First-principles data

r2SCAN meta-GGA run on triclinic calcium pyrovanadate (#2), at 600 K finished: lattice thermal conductivity (a) = 1.8 W/(m K), lattice thermal conductivity (b) = 1.6 W/(m K), lattice thermal conductivity (c) = 1.4 W/(m K)
HSE06 hybrid DFT run on monoclinic dysprosium oxysulfate (#15), hole-type charge carriers finished: Seebeck coefficient at 900 K (doping 1e+18 per cm³) = 846 μV/K, Seebeck coefficient at 900 K (doping 1e+19 per cm³) = 648 μV/K, Seebeck coefficient at 900 K (doping 1e+20 per cm³) = 449 μV/K, Seebeck coefficient at 900 K (doping 1e+21 per cm³) = 249 μV/K
HSE06 + spin-orbit coupling run on orthorhombic SnAg2TeSe2 (#36), hole-type charge carriers finished: Seebeck coefficient at 900 K (doping 1e+18 per cm³) = 109 μV/K, Seebeck coefficient at 900 K (doping 1e+19 per cm³) = 432 μV/K, Seebeck coefficient at 900 K (doping 1e+20 per cm³) = 256 μV/K, Seebeck coefficient at 900 K (doping 1e+21 per cm³) = 109 μV/K
r²SCAN+U run on orthorhombic CrSnO4B (#62), at 300 K finished: lattice thermal conductivity (a) = 7.7 W/(m K), lattice thermal conductivity (b) = 12 W/(m K), lattice thermal conductivity (c) = 9.1 W/(m K)
HSE06 + spin-orbit coupling run on trigonal Al2SrGe2O8 (#147), n-type carriers finished: highest power factor over relaxation time (300 K) = 2.8 ×10¹⁰ W/(m K² s), highest power factor over relaxation time (600 K) = 7.7 ×10¹⁰ W/(m K² s), highest power factor over relaxation time (900 K) = 14 ×10¹⁰ W/(m K² s)
r²SCAN + spin-orbit coupling run on triclinic KC6O3NH2Cl2 (#2), hole-type charge carriers finished: Seebeck coefficient at 600 K (doping 1e+18 per cm³) = 692 μV/K, Seebeck coefficient at 600 K (doping 1e+19 per cm³) = 494 μV/K, Seebeck coefficient at 600 K (doping 1e+20 per cm³) = 295 μV/K, Seebeck coefficient at 600 K (doping 1e+21 per cm³) = 102 μV/K
r2SCAN meta-GGA run on Zr3O3N2 (Cmcm) finished: static dielectric constant = 19.0
r²SCAN+rVV10 and r²SCAN run on triclinic ScBiS2 (#1) (remark: signs depend on the cell's orientation) finished: piezoelectric stress coefficient (e31) = 0.49 C/m², piezoelectric stress coefficient (e32) = 0.33 C/m², piezoelectric stress coefficient (e33) = 1.68 C/m², piezoelectric stress coefficient (e34) = 0.01 C/m², piezoelectric stress coefficient (e35) = -0.07 C/m², piezoelectric stress coefficient (e36) = -0.01 C/m²
r²SCAN+rVV10 run on monoclinic SbTeSe3 (#11) (remark: has imaginary modes) finished: most imaginary phonon frequency = -41 cm-1, highest phonon frequency = 266 cm-1
PBEsol + spin-orbit coupling run on LaYPd4Sn2 (P-6m2) finished: resistivity rise at 300 K = 0.35 % per K, resistivity at 77 K = 4.7 μΩ cm, resistivity of 8nm wire along best of three axes at 300 K = 28 μΩ cm, current weighted mean free path at 300 K = 6.2 nm, Drude lifetime at 300 K = 9.8 fs, electronic thermal conductivity by Wiedemann Franz at 300 K = 32 W/(m K)
PBEsol + spin-orbit coupling run on tetragonal SnNb2Ta (#131) finished: plasma energy = 3.2 eV, root mean square Fermi speed = 0.24 ×10⁶ m/s, coupling weighted logarithmic mean phonon energy = 12 meV, coupling weighted root mean square phonon energy = 16 meV, lambda times mean square phonon energy = 330 meV², phonon energy below which half of lambda lies = 13 meV
r2SCAN meta-GGA run on monoclinic Bi2OF4 (#15) (remark: without LO-TO splitting) finished: highest zone-center phonon frequency = 515 cm⁻¹
r2SCAN meta-GGA run on monoclinic Zn2Ca2P3 (#12), at 300 K finished: median speed (heat carriers along the worst direction) = 2.0 km/s, median lifetime (heat carriers along the worst direction) = 11 ps
r²SCAN+rVV10 run on rhombohedral HoRbSe2 (#166) (remark: without LO-TO splitting) finished: highest zone-center phonon frequency = 177 cm⁻¹
r²SCAN+U and HSE06 run on monoclinic SnFeLaCaO6 (#7) (remark: signs depend on the cell's orientation) finished: piezoelectric strain coefficient (d11) = 1.2 pC/N, piezoelectric strain coefficient (d12) = -1.5 pC/N, piezoelectric strain coefficient (d13) = -0.2 pC/N, piezoelectric strain coefficient (d15) = -1.1 pC/N, piezoelectric strain coefficient (d24) = 0.8 pC/N, piezoelectric strain coefficient (d26) = -0.8 pC/N
r²SCAN+U run on melilite-type MnEu2Si2O7 finished: energy above hull = 0.0 meV/atom, density = 5.15 g/cm³